Simulation summary

* CuGa₂AsS₂ (I4̄m2): evGW0@r2SCAN computed bandgap 0.8 eV
* copper silver aluminum oxide (CuAgAl₂O₄) (P3̄m1), 2 + 2 superlattice: WC computed bandgap 1.0 eV
* ZrZn2Ge (I4/mmm): HSEsol computed bandgap 0.0 eV
* MgTaIr2 (Fm-3m): DFT-PBEsol computed bandgap 0.0 eV